DFT results

1. Y4Fe4BC3 (I4mm): PBEsol mean density of states in a window of roughly ±0.4 eV centred on EF 0.879 states/eV per atom, G_VRH 65.86 GPa, isotropic Young's modulus in the Voigt–Reuss–Hill (VRH) scheme 161.4 GPa, ω_max(Γ) of the simulation cell 596.3 cm^-1, ΔH_mix relative to YFeB (P4/nmm) and YFeC (P4/nmm) -3.866 meV per atom, Poisson's ratio (Voigt–Reuss–Hill average) 0.225
2. SrCaSb4 (P-1), +0.5% biaxial strain in the (001) plane: PBEsol (remark: doubtful) mean density of states in a window of roughly ±0.4 eV centred on EF 0.311 states/eV per atom
3. Pd8Au2AlIn (P-1): SG4 mean density of states in a window of roughly ±0.4 eV centred on EF 0.638 states/eV per atom
4. Ta2Co3Ni (R-3m): mBEEF mean density of states in a window of roughly ±0.4 eV centred on EF 1.133 states/eV per atom
5. ordered NbSi0.75Ge0.25Se (I-42m): r²SCAN+rVV10 mean density of states in a window of roughly ±0.4 eV centred on EF 0.410 states/eV per atom
6. Mo2Si (I4/mcm): HSE06 mean density of states in a window of roughly ±0.4 eV centred on EF 0.570 states/eV per atom
7. InB2N2P (P3m1): HISS mean density of states in a window of roughly ±0.4 eV centred on EF 0.155 states/eV per atom
8. La5ScRh2Zn4 (I4mm): PBEsol mean density of states in a window of roughly ±0.4 eV centred on EF 0.889 states/eV per atom, ω_max(Γ) of the simulation cell 180.7 cm^-1
9. Ir3Si (I4/mcm): rSCAN mean density of states in a window of roughly ±0.4 eV centred on EF 0.555 states/eV per atom
10. Hf3TaIn8 (I4/mmm): r²SCAN mean density of states in a window of roughly ±0.4 eV centred on EF 0.543 states/eV per atom, ω_max(Γ) of the simulation cell 164.2 cm^-1, ΔH_mix relative to HfIn2 (P4/mmm) and TaIn2 (P4/mmm) 1.205 meV per atom
11. Pd4Ag3Au (R-3m): PBEsol mean density of states in a window of roughly ±0.4 eV centred on EF 0.582 states/eV per atom, G_VRH 55.85 GPa, isotropic Young's modulus in the Voigt–Reuss–Hill (VRH) scheme 150.8 GPa, C11 261.5 GPa, C12 126.7 GPa, C13 114.7 GPa
12. Hf2TiTe3H6 (Cm): vdW-DF-C09 mean density of states in a window of roughly ±0.4 eV centred on EF 0.191 states/eV per atom
13. ZnCuSnSiAs4 (I-4): mTASK mean density of states in a window of roughly ±0.4 eV centred on EF 0.331 states/eV per atom
14. NbW3Se7Te (P3m1): r²SCAN+SOC mean density of states in a window of roughly ±0.4 eV centred on EF 0.253 states/eV per atom
15. CaLa2InN (P4/mmm): LDA mean density of states in a window of roughly ±0.4 eV centred on EF 0.552 states/eV per atom
16. CaYZn (Cm): HISS+SOC mean density of states in a window of roughly ±0.4 eV centred on EF 0.654 states/eV per atom
17. Nb2WB6 (R-3m): HISS mean density of states in a window of roughly ±0.4 eV centred on EF 0.298 states/eV per atom, G_VRH 209.7 GPa, isotropic Young's modulus in the Voigt–Reuss–Hill (VRH) scheme 515.9 GPa, ω_max(Γ) of the simulation cell 895.3 cm^-1, Poisson's ratio (Voigt–Reuss–Hill average) 0.230, speed of sound (longitudinal, polycrystalline) 8.140 km s⁻¹
18. PdIn2 (Fm-3m): PBEsol mean density of states in a window of roughly ±0.4 eV centred on EF 0.391 states/eV per atom, G_VRH 26.88 GPa, isotropic Young's modulus in the Voigt–Reuss–Hill (VRH) scheme 73.46 GPa, C11 124.9 GPa, C12 74.99 GPa, C44 28.24 GPa
19. Cu3C (R-3c), at the lattice parameters of Ni3C: PBEsol mean density of states in a window of roughly ±0.4 eV centred on EF 0.497 states/eV per atom
20. Nb11Cu (Immm): r²SCAN+rVV10 mean density of states in a window of roughly ±0.4 eV centred on EF 1.082 states/eV per atom
21. GeSn2 (P3m1), ε_[0001] = +1.5%, uniaxial: MS-PBEl mean density of states in a window of roughly ±0.4 eV centred on EF 0.141 states/eV per atom
22. ordered LaIn1.5Ga0.5Al2 (Amm2): PBEsol mean density of states in a window of roughly ±0.4 eV centred on EF 0.490 states/eV per atom, ω_max(Γ) of the simulation cell 281.3 cm^-1, ΔH_mix relative to LaGa2Al2 (I4/mmm) and LaIn2Al2 (I4/mmm) 1.678 meV per atom
23. Ta2ZnAl (Amm2): PBEsol mean density of states in a window of roughly ±0.4 eV centred on EF 0.469 states/eV per atom
24. SnPbGe2Te6 (P312): rVV10 mean density of states in a window of roughly ±0.4 eV centred on EF 0.469 states/eV per atom, G_VRH 5.77 GPa, isotropic Young's modulus in the Voigt–Reuss–Hill (VRH) scheme 16.17 GPa, ω_max(Γ) of the simulation cell 244.5 cm^-1, Poisson's ratio (Voigt–Reuss–Hill average) 0.401
25. Mo3GaC2 (P63/mmc), at the lattice parameters of V3GaC2: r²SCAN+SOC mean density of states in a window of roughly ±0.4 eV centred on EF 0.611 states/eV per atom
26. ZrTi2C (C2/m): r²SCAN mean density of states in a window of roughly ±0.4 eV centred on EF 0.856 states/eV per atom, ω_max(Γ) of the simulation cell 619.6 cm^-1
27. Ca3LaFe4C4 (I4mm), under biaxial strain of -0.5% in the (100) plane: MS-B86bl mean density of states in a window of roughly ±0.4 eV centred on EF 0.722 states/eV per atom
28. YMn2Al2C (P4/mmm): LDA mean density of states in a window of roughly ±0.4 eV centred on EF 0.598 states/eV per atom, spin polarization P close to the Fermi level -9.32 %, maximum spin magnetic moment on a single atom 0.875 μB
29. ordered Co2Si0.5Ge0.5 (P4/mmm): PBEsol mean density of states in a window of roughly ±0.4 eV centred on EF 1.524 states/eV per atom, ω_max(Γ) of the simulation cell 430.1 cm^-1, ΔH_mix relative to Co2Si (Fm-3m) and Co2Ge (Fm-3m) 0.069 meV per atom
30. Hg7S5SeTe (R3m): mBEEF (remark: doubtful) mean density of states in a window of roughly ±0.4 eV centred on EF 0.343 states/eV per atom
31. Hf2ZrTi3N6 (C2/m), at 12 GPa: PBEsol mean density of states in a window of roughly ±0.4 eV centred on EF 0.360 states/eV per atom
32. Ti5MoC3N3 (P3m1): HISS mean density of states in a window of roughly ±0.4 eV centred on EF 0.240 states/eV per atom